Calculated properties

PBEsol gives Ti2NbAlC2 (P63/mmc) a ρ of 5.19 g/cm³ and a DOS(EF) of 0.39 per eV per atom. r2SCAN+rVV10 predicts that Al₂Si₄O₁₀(O₂) (P1̄) has a ρ of 2.77 g/cm³, an energy relative to the most stable decomposition products of 82 meV per atom and an atomization energy per atom of 6.29 eV atom⁻¹. Boltzmann equation in PET-MAD, on a structure that the potential relaxed and DFT didn't predicts that BeAlAsTe (P3m1) (temperature: 300, grain: 20) has a directionally averaged lattice contribution to the thermal conductivity at 300 K (MLFF + BTE) of 47.68 W m⁻¹ K⁻¹, a maximum directional lattice thermal conductivity κ_lat at T = 300 K (BTE with MLIP force constants) of 53.44 W m⁻¹ K⁻¹, a phonon thermal conductivity κph in the direction where it is lowest, from the Boltzmann equation with an ML potential at 300 K of 36.14 W m⁻¹ K⁻¹, a highest-to-lowest directional ratio of lattice thermal conductivity κl at 300 K obtained by solving the BTE with a machine learning potential (MLP) of 1.48, an average isotopically pure lattice thermal conductivity at 300 K (BTE, machine-learning potential) of 54.18 W m⁻¹ K⁻¹ and a mode-averaged relative phonon linewidth ⟨Γ/ω⟩ (MLFF + BTE, 300 K) of 0.37 %. r2SCAN+rVV10 gives ordered Hg₀.₂₅Zn₀.₇₅Se (P4̄3m) a V/N of 23.9 Å3/atom. r2SCAN+U+rVV10 gives WOCl₂ (tungsten(IV) oxydichloride) (Immm) an incompressibility of 49 GPa. r2SCAN gives K₅Ba₃O₃ (P4/nmm) (remark: the magnetic order is undecided) a largest local moment of 0.02 μ_B, a saturation magnetization of 0.01 T and a magnitude of the spin polarisation P at the Fermi energy of 2 %. r2SCAN gives ErCoB4 (Pbam) an incompressibility of 208 GPa. r2SCAN predicts that Ba2Si3O6(TeO3)2 (P213) has an electronic contribution to the dielectric constant from r2SCAN of 3.61. r2SCAN gives the (1 1 0) face of Rh₃Ga₇ (Im3̄m) a workfunction of 4.25 eV. r2SCAN+rVV10 gives La₂AsTe (R3̄m) a theoretical band-gap energy of 0.00 eV. r2SCAN predicts that the (0 0 1) face of orthorhombic La-4310 (Cmce) has a γ_surf of 1.29 J m-2. r2SCAN, with independent particles gives Cu₇Ag (Fm3̄m) a film extinction coefficient at 193 nm of 1.52 and a film refractive index at 193 nm of 1.02.